Computed values

| crystal | space group | system | method | remark | result | experiment |
|---|---|---|---|---|---|---|
| orthorhombic PdK2Sb2 | Cmcm | - | r2SCAN+rVV10 | - | magnetization M 0.0 μ_B/atom | - |
| Zn3In2O6 | R3m | - | DFT-r2SCAN | - | rigidity modulus 48 GPa; Young's modulus E 131 GPa | - |
| tetragonal In31Rb(301) surface | I4/mmm | - | DFT-r2SCAN | - | surface formation energy 0.3 J m⁻² | - |
| CsNaCdTe2 | Cccm | - | r2SCAN+rVV10 | - | magnetization M 0.0 μ_B/atom | - |
| LuZrF7 | P21 | (001) surface | DFT-r2SCAN | - | valence band maximum below the vacuum level 10.2 eV | - |
| trigonal Al10MgNa2O16F2(0001) surface | P3m1 | - | DFT-r2SCAN | - | surface formation energy 0.3 J m⁻² | - |
| orthorhombic Mg10Bi2Te7 | Imm2 | - | r2SCAN+rVV10 | - | magnetization M 0.0 μ_B/atom | - |
| tetragonal Rh14KTe2 | P4/mmm | - | r2SCAN+rVV10 | - | ρ_calc 10.17 g/cm^3; decomposition energy (negative if stable) 57 meV/atom; E_coh 5.26 eV atom⁻¹; DOS at E_F 1.02 per eV per atom | - |
| trigonal Mg2Sr6Sb2Te5 | P-3m1 | - | DFT-HSE06 | - | theoretical band gap 1.8 eV | - |
| CoTe2 | Pa-3 | - | r2SCAN+rVV10 | - | heat of formation -0.2 eV atom⁻¹ | CoTe2 (Pnnm): formation enthalpy -19.5 kcal/mol (measured at 603-723 K, corrected to 298 K with estimated heat capacity change, emf cell) |
| Bi4AuMo2ReO16 | P2 | - | DFT-r2SCAN | with spin-orbit coupling | decomposition energy (negative if stable) 42 meV/atom | - |
| tetragonal Zn2MgF6 | P42/mnm | - | DFT-r2SCAN | - | rigidity modulus 43 GPa; Young's modulus E 114 GPa | - |
| cubic Al4Ag27Ir(111) surface | Pm-3m | slab: large | DFT-r2SCAN | - | ΔE_H2O* (r2SCAN) -0.37 eV; ΔE_NH3* (r2SCAN) -1.01 eV; r²SCAN relative adsorption energy ΔΔE_ads(H2O − NH3) 0.64 eV | - |
| tetragonal TaCu6O8 | I422 | - | DFT-r2SCAN | - | heat of formation -1.2 eV atom⁻¹ | - |
| tetragonal NbNiSr2O6(100) surface | I4/m | - | DFT-r2SCAN | - | surface formation energy 1.3 J m⁻² | - |
| tetragonal Nb2K3O6F | I4/mmm | - | DFT-r2SCAN | - | magnetization M 0.0 μ_B/atom | - |